1. thermal ALD of Rh on Rh(111) from [RhCl(PF3)2]2, then chd, doses: 10 Pa for 2 s then 100 Pa for 10 s, with 5 s purges, chd: 1,3-cyclohexadiene: a mean-field microkinetic model on optB88-vdW//rev-vdW-DF2 (worse than guessing on published processes) (remark: this model missed its lab check) minimum ALD-window substrate temperature (50–400 °C scanned) 75 °C
2. Ru(DMPD)2/O3 thermal ALD process for Ru on Ru(0001), doses: 10 Pa for 2 s then 100 Pa for 10 s, with 5 s purges, dmpd: 2,4-dimethylpentadienyl: a mean-field microkinetic model on optB88-vdW//rev-vdW-DF2 (worse than guessing on published processes) (remark: this model missed its lab check; the model has no sink for the precursor's carbon, so any that stays limits growth) minimum ALD-window substrate temperature (50–400 °C scanned) 300 °C
3. thermal ALD of Mo on Mo(321) from MoH2Cp2, then O2, then H2, doses: 10 Pa for 2 s then 100 Pa for 10 s then 100 Pa for 10 s, with 5 s purges: a mean-field microkinetic model on optB88-vdW//rev-vdW-DF2 (worse than guessing on published processes) (remark: this model missed its lab check; every site acts as a step edge in the model; the precursor already loosens a ligand as it lands; the model has no sink for the precursor's carbon, so any that stays limits growth; saturation is unsure, as dense layers rebuild the surface) minimum ALD-window substrate temperature (50–400 °C scanned) 300 °C